formula & symmetry & functional & result \\
\hline
Cu3MgO4 & Pmm2 & r2SCAN+U & largest atom-resolved magnetic moment 0.69 μ_B; volume magnetization μ$_{0M}$ 0.00 T; FM stabilisation energy against the most favourable competing order -78 meV per magnetic atom \\
Fe7Co8In & Pm-3m & r²SCAN & largest atom-resolved magnetic moment 3.12 μ_B; volume magnetization μ$_{0M}$ 2.12 T; abs(P(E$_{F}$)) 34 %; FM stabilisation energy against the most favourable competing order 243 meV per magnetic atom \\